First-principles data

hcp Ru(0001) / 4 atomic planes of W2N (fcc metal with ordered N in half of its octahedral holes)(001) / hcp Ru(0001) junction, layers given from bottom to top, coincidence supercell of 15:5:15 surface cells, strain ≤ 2.4%, close-packed directions rotated by 4° then 4° from one crystal to the next; r2SCAN (remark: this method missed its lab check; an idealized interface; a layer is distorted or partly rebuilt; a lower structure may exist); work of adhesion (between the W2N and the upper Ru) 4.34 J/m²
the bcc Mo(110) / P63/mmc Al3Ir(11-20) junction, listed from the bottom up, matched at 9:1 surface cells, strained by up to 2.8%, close-packed rows parallel; r2SCAN (remark: this method missed its lab check; an idealized interface); work of adhesion (between the lower Mo and the upper Al3Ir) 4.13 J/m²
coincidence interface of RhAl(110) with O-terminated α-quartz SiO2(0001), 10:6 surface unit cells, twist angle 0°, in-plane strain in SiO2 of 0.9% and -1.1%; RPBE (remark: the same calculation in r2SCAN missed its lab check; an idealized interface; a lower structure may exist; the partner has distorted; the bare oxygen-rich face may have a lower form); work of adhesion 3.91 J/m²; work of separation (each face keeping its interfacial atoms) 4.15 J/m²
bcc Mo(001) / Si-terminated fluorite CoSi2(001) junction, bottom layer named first, 13:9 surface-cell coincidence, residual strain ≤ 0.4%, close-packed rows at 34° to those of the preceding crystal; r2SCAN (remark: this method missed its lab check; an idealized interface; it has moments that may be an artifact); work of adhesion (between the lower Mo and the upper CoSi2) 4.39 J/m²
hcp Ru(0001) / ZrAl(001) (CrB type) junction, bottom layer named first, 8:3 surface-cell coincidence, residual strain ≤ 2.8%, close-packed rows at 9° to those of the preceding crystal; RPBE (remark: the same calculation in r2SCAN missed its lab check; an idealized interface); work of adhesion (between the lower Ru and the upper ZrAl) 3.70 J/m²
hcp Ru(0001) / L12 Al3Zr(111) junction, bottom layer named first, 13:3 surface-cell coincidence, residual strain ≤ 1.3%, close-packed rows at 16° to those of the preceding crystal; RPBE (remark: the same calculation in r2SCAN missed its lab check; an idealized interface); work of adhesion (between the lower Ru and the upper Al3Zr) 3.16 J/m²
Al-terminated θ-CuAl2(110) / 3 atomic planes of Ta-terminated rock-salt TaN(111) / Al-terminated θ-CuAl2(110) junction, layers given from bottom to top, coincidence supercell of 3:7:3 surface cells, strain ≤ 2.1%, close-packed directions rotated by 17° then 17° from one crystal to the next; PBEsol (remark: the same calculation in r2SCAN missed its lab check; an idealized interface; a layer is distorted or partly rebuilt); work of adhesion (between the TaN and the upper CuAl2) 3.28 J/m²
fcc Ir(111) / Si-terminated fluorite NiSi2(111) junction, bottom layer named first, 13:7 surface-cell coincidence, residual strain ≤ 1.4%, close-packed rows at 5° to those of the preceding crystal; RPBE (remark: the same calculation in r2SCAN missed its lab check; an idealized interface); work of adhesion (between the lower Ir and the upper NiSi2) 2.97 J/m²
Rh/TaN/Rh sandwich with fcc (111) metal and a 15-plane, Ta-terminated B1 TaN(111) interlayer, stack listed bottom to top, 4:3:4 surface unit cells, maximum strain 0.1%, twist between close-packed rows of successive crystals 30° then 30°, leads twinned; r2SCAN (remark: this method missed its lab check; an idealized interface; it has moments that may be an artifact; a lower structure may exist); work of adhesion (between the TaN and the upper Rh) 5.95 J/m²
the hcp Ru(0001) / FeB-type HfSi(010) junction, listed from the bottom up, matched at 12:2 surface cells, strained by up to 1.7%, each crystal's close-packed rows turned from the last one's by 1°; RPBE (remark: the same calculation in r2SCAN missed its lab check; an idealized interface); work of adhesion (between the lower Ru and the upper HfSi) 3.21 J/m²
hcp Ru(0001) / 3 atomic planes of N-terminated rock-salt TiN(111) / fcc Rh(111) junction, layers given from bottom to top, coincidence supercell of 9:7:9 surface cells, strain ≤ 1.4%, close-packed directions rotated by 19° then 19° from one crystal to the next; r2SCAN (remark: this method missed its lab check; an idealized interface; it has moments that may be an artifact); work of adhesion (between the lower Ru and the TiN) 3.21 J/m²; work of adhesion (between the TiN and the upper Rh) 1.93 J/m²
hcp Ti(0001) / C11b MoSi2(110) junction, bottom layer named first, 7:3 surface-cell coincidence, residual strain ≤ 0.5%, close-packed rows at 19° to those of the preceding crystal; PBEsol (remark: the same calculation in r2SCAN missed its lab check; an idealized interface); work of adhesion (between the lower Ti and the upper MoSi2) 4.31 J/m²
bcc Mo(110) / fluorite AuAl2(110) junction, listed bottom to top, 4:1 surface-cell match, strain ≤ 2.4%, close-packed rows parallel; RPBE (remark: the same calculation in r2SCAN missed its lab check; an idealized interface); work of adhesion (between the lower Mo and the upper AuAl2) 3.01 J/m²
C40 VSi2(0001) / 7 atomic planes of N-terminated rock-salt TiN(111) / C40 VSi2(0001) junction, layers given from bottom to top, coincidence supercell of 3:7:3 surface cells, strain ≤ 0.6%, close-packed directions rotated by 18° then 18° from one crystal to the next; RPBE (remark: the same calculation in r2SCAN missed its lab check; an idealized interface; a lower structure may exist); work of adhesion (between the TiN and the upper VSi2) 2.06 J/m²
(111)/(110) interphase boundary between fcc iridium and CsCl-structure RuSi, listed bottom to top, 13:7 surface-cell match, strain ≤ 1%, close-packed rows parallel; r2SCAN (remark: this method missed its lab check; an idealized interface); work of adhesion (between the lower Ir and the upper RuSi) 3.87 J/m²
coincidence interface of Ru(0001) with Al-terminated α-Al2O3(0001), 3:1 surface unit cells, twist angle 30°, in-plane strain in Al2O3 of -1.6% and -1.6%; r2SCAN (remark: this method missed its lab check; an idealized interface); work of adhesion 1.55 J/m²